Computed values

compound	symmetry	case	theory	remark	net spin moment of the cell [μB]	largest spin moment on one atom [μB]
FeSi2	Cmce	Au substituting for Fe (site 2 of 2), 1 in 8	LAK	-	3	1.046
Hf2ZrS4Se2	-	neutral Zr vacancy in a sheet, 36-atom cell	GGA-PBEsol	doubtful: the moment doesn't fit the electron count, so bands are partly filled on this k-mesh	0.930	0.157